DFT results

We ran r²SCAN+rVV10 and r²SCAN on ordered ZnTe0.5Se0.5 (R3m) (remark: signs depend on the cell's orientation) and found that its piezoelectric constant d15 is 0.3 pC/N, its piezoelectric constant d22 is 0.7 pC/N, its piezoelectric constant d31 is 0.4 pC/N and its piezoelectric constant d33 is -0.2 pC/N.

When CdPt3O6 (Cmmm) (300 K) is calculated with r2SCAN, the 50% quantile of the κL-weighted phonon frequency distribution for a 100 nm grain size is 115 cm-1 and the 90% quantile of the κL-weighted phonon frequency distribution for a 100 nm grain size is 239 cm-1.

We ran HSE06+SOC on electrons in Sr2GeSe4 (Ama2) and found that its maximum PF/τ at room temperature is 2.6 ×10¹⁰ W/(m K² s), its maximum PF/τ at 600 K is 6.9 ×10¹⁰ W/(m K² s) and its maximum PF/τ at 900 K is 11 ×10¹⁰ W/(m K² s).

When Ba2HfSe4 (I4/mmm) is calculated with HSE06+SOC, the undoped Seebeck coefficient at 600 K in the density-of-states scattering model is -963 μV/K and the undoped Seebeck coefficient at 900 K in the density-of-states scattering model is -663 μV/K.

When D022 tantalum trialuminide is calculated with r2SCAN, the electron-phonon resistivity at 300 K is 25 uOhm cm. In the lab, it shows a resistivity of 141.9 μΩ cm.

When NaBe4SbO7 (P63mc) is calculated with r2SCAN, the sodium phonon band centre is 142 cm-1, the beryllium phonon band centre is 681 cm-1, the antimony phonon band centre is 256 cm-1 and the oxygen phonon band centre is 518 cm-1.

When SnSiS3 (P21/c) is calculated with r²SCAN+rVV10, the rms displacement u_rms of Sn along [100] at T = 298 K is 0.137 Å, the √⟨u_b²⟩ of Sn at 298 K is 0.168 Å, the root-mean-square displacement of tin along the c axis at 298 K is 0.132 Å, the rms displacement u_rms of Si along [100] at T = 298 K is 0.110 Å, the √⟨u_b²⟩ of Si at 298 K is 0.121 Å and the root-mean-square displacement of silicon along the c axis at 298 K is 0.087 Å.

We ran r²SCAN+rVV10 on MgGaAlTe4 (I-4) and found that its root-mean-square displacement of magnesium along the c axis at 298 K is 0.140 Å, its r.m.s. amplitude of thermal vibration of Mg transverse to the c-axis at T = 298 K is 0.127 Å, its root-mean-square displacement of gallium along the c axis at 298 K is 0.116 Å, its r.m.s. amplitude of thermal vibration of Ga transverse to the c-axis at T = 298 K is 0.116 Å, its root-mean-square displacement of aluminum along the c axis at 298 K is 0.111 Å and its r.m.s. amplitude of thermal vibration of Al transverse to the c-axis at T = 298 K is 0.124 Å.

We ran r²SCAN+SOC on electrons in the conduction band of TlSe-type thallium indium diselenide (remark: The undoped crystal's own electrons and holes change the coefficient by 10 μV/K or more up to 10¹⁸ per cm³ at 900 K, and the second set's often at heavier doping and lower temperature too. Those values hang on the gap, and on giving electrons and holes the same relaxation time. r2SCAN usually makes a gap too narrow. HSE06 gives these bands a gap of 0.89 eV) and found that its 600 K Seebeck coefficient when doped to 1e+18 carriers per cubic centimeter is -500 μV/K, its 600 K Seebeck coefficient when doped to 1e+19 carriers per cubic centimeter is -306 μV/K and its 600 K Seebeck coefficient when doped to 1e+20 carriers per cubic centimeter is -140 μV/K.

When electrons in the conduction band of Sr2PdF6 (Cmce) is calculated with HSE06+SOC (remark: The electrons are so heavy that they may hop rather than move in bands, which the calculation assumes), the 300 K Seebeck coefficient when doped to 1e+18 carriers per cubic centimeter is -823 μV/K, the 300 K Seebeck coefficient when doped to 1e+19 carriers per cubic centimeter is -625 μV/K, the 300 K Seebeck coefficient when doped to 1e+20 carriers per cubic centimeter is -426 μV/K and the 300 K Seebeck coefficient when doped to 1e+21 carriers per cubic centimeter is -223 μV/K.

We ran r2SCAN on Ba3ZnRuIrO9 (P-3m1) (remark: has imaginary modes; may be too low, without LO-TO splitting) and found that its frequency of the highest phonon mode is 756 cm-1.

We ran r²SCAN+U on TiTaO4 (I41md) and found that its phonon free energy Fph(50 K) is 69 meV atom⁻¹, its phonon free energy Fph(100 K) is 67 meV atom⁻¹, its phonon free energy Fph(200 K) is 59 meV atom⁻¹, its phonon free energy Fph(298 K) is 44 meV atom⁻¹, its phonon free energy Fph(600 K) is -38 meV atom⁻¹ and its phonon free energy Fph(1000 K) is -203 meV atom⁻¹.